Simulation summary

r2SCAN predicts that C2 Cr1 Ti1 (space group R-3m) ((0001) in-plane biaxial strain of +1.5%) has a near-Fermi-level density of states (DOS, window half-width ≈ 0.2 eV) of 0.494 states/eV per atom and a mean carrier speed at the Fermi energy of 2.922 10⁵ m/s.
PBEsol predicts that F6 K1 Rb1 Rh1 (space group F-43m) (uniaxially strained by +0.75% along [001]) has a volume of 16.5 A^3/atom.
BLYP predicts that F6 Na2 V1 (space group C2/m) has a net magnetization of 0.11 μB/atom.
GFN1-xTB (tight binding) gives 2H-tungsten(IV) selenide (space group P63/mmc) ((0001) in-plane biaxial strain of +2%) a computed energy band gap of 1.37 eV. As measured, unstrained WSe2 (layer-type, P63/mmc) has a band gap of 1.2 eV.
r2SCAN gives C6 Ta5 Ti1 (space group C2/m) (+3% biaxial strain parallel to (001), zero out-of-plane strain) a mean nearest-neighbour (NN) spacing of 2.257 Å, a distance from titanium to the closest atom in its first coordination shell of 2.260 Å and a longest Ti–neighbour distance in the first coordination sphere of 2.267 Å.
LDA gives C5 Ge3 Pb1 Si7 (space group Pm) a volume of 14.3 A^3/atom.
LDA gives Al1 Cr2 Cu1 Te6 (space group R3) a near-Fermi-level density of states (DOS, window half-width ≈ 0.2 eV) of 0.511 states/eV per atom, a spin polarization P close to the Fermi level of 28.18 % and a maximum local spin moment of 3.155 μ_B.
MACE-MPA-0 (machine-learned potential) predicts that Ag2 Al1 Co1 (space group P3m1) (pressurized to 5 GPa) has a volume of 14.7 A^3/atom.
B3PW91 gives Ni2In-type rubidium sulphide (space group P63/mmc) a computed direct band gap of 3.525 eV.
BLYP gives Ag1 Bi1 O2 (space group R-3m) (remark: doubtful: the gap is so narrow that the bands may be crossed or inverted) a computed energy band gap of 0.13 eV.
GLLB-SC gives antifluorite disodium sulfide ((001) in-plane biaxial strain of -0.5%) a computed energy band gap of 5.62 eV.
rSCAN predicts that NaCrO2 (sodium chromium oxide) (space group C2/m) has an electron band mass of 1.16 m₀.
PW91 gives Ge1 O4 Ti1 (space group P-4m2) a computed direct band gap of 1.952 eV.
MACE-MPA-0+D3(BJ) (machine-learned potential) gives Ge1 N4 Si2 (space group Imma) a heat of formation of -0.80 eV/atom.
PBE gives Ag2 Pb1 Se4 Sn1 (space group I-4) (under +3.38% shear between [110] and [001]) (remark: doubtful) a hole effective mass (harmonic mean over directions) of 0.743 m₀.
LDA predicts that Nb1 O8 Sc2 Ta1 (space group P2) (uniaxially strained by +1.2% along [100]) has a volume of 11.2 A^3/atom.
PBE+U gives Bi1 Li2 O6 Sb1 (space group R3) a computed energy band gap of 1.21 eV.
PET-OMat-S (machine-learned potential) gives Hf1 Si8 Ti3 (space group Amm2) (remark: without LO-TO splitting) a highest Γ-point phonon frequency of 449 cm-1.
HSE06@PBE predicts that cubic perovskite caesium calcium bromide has a computed direct band gap of 5.810 eV.
PBEsol predicts that Ni2 Pd1 Pt1 (space group I-4m2) has an intraband plasma frequency ω_p (E ∥ c) of 4.877 eV, an orientationally averaged ρλ figure of merit of 6.314 10⁻¹⁶ Ω m², a product of resistivity and electron mean free path in the ab plane of 5.859 10⁻¹⁶ Ω m² and a ρ_0λ along c of 7.472 10⁻¹⁶ Ω m².
r²SCAN+rVV10 predicts that LiTaO3 (lithium metatantalate) (space group Cmcm) (remark: doubtful: it includes the strain energy of another functional's geometry) has a relative total energy (Pnma phase taken as zero) of 117.9 meV/atom.
PBE gives Eu1 Se1 Sr1 Te1 (space group R3m) (uniaxially strained by -1.5% along [0001]) a unit-cell edge length a of 4.548 Å, a cell parameter along the c axis of 22.00 Å, a ρ of 5.641 g/cc, a mean nearest-neighbour (NN) spacing of 3.156 Å, a distance from strontium to the closest atom in its first coordination shell of 3.165 Å and a longest Sr–neighbour distance in the first coordination sphere of 3.300 Å.
vdW-DF-cx predicts that Mo3 Re1 S4 Te4 (space group P3m1) has a near-Fermi-level density of states (DOS, window half-width ≈ 0.4 eV) of 0.283 states/eV per atom.
r2SCAN gives MoWSb2 (space group P-3m1) (on the lattice of CrWSb2) a net magnetization of 0.00 μB/atom.